We ran PET-MAD-S 1.6 (machine-learned potential) on Ag2Ga2Se3S in C2 and found that its average volume per atom is 23.9 A^3/atom.
We ran GGA-PBEsol on Ge1 Pd6 Si2 in P-6, hexagonal and found that its average volume per atom is 14.2 A^3/atom.
We ran WC on a (11-20)-oriented As1 In2 N1 surface in R3m, rhombohedral (5.8 Å slab) and found that its ionization potential (IP) is 4.75 eV.
We ran DFT-LDA on P substituting for O (next to 1 Ga and 3 In) in GaZnInO4 in R3m (1 in 16) and found that its calculated E_gap (HOMO-LUMO) is 0.000 eV.
We ran revPBE on a (110)-oriented rock salt TaC surface (9.5 Å slab) (remark: doubtful: it includes the strain energy of another functional's geometry) and found that its specific surface energy is 3.07 J/m2. Experimentally, TaC (phase not stated) has a mean surface energy of 1.29 J/m² (1373 K).
We ran SCAN on LiNbO3-type GaFeO3 in R3c (remark: not the ground state; doubtful: it includes the strain energy of another functional's geometry) and found that its ΔH_f is -1.84 eV atom⁻¹.
We ran HSEsol on the (0001) surface of α-quartz GeO2 in P3221 (11.4 Å film) and found that its ionization potential (IP) is 9.72 eV.
We ran vdW-DF-cx on a nanosheet of B1 N1 in P-6m2, hexagonal (4L) (remark: doubtful) and found that its conduction band minimum below the vacuum level is 1.71 eV. As measured, B1 N1 (cubic, F-43m) has an electron affinity of -0.3 eV.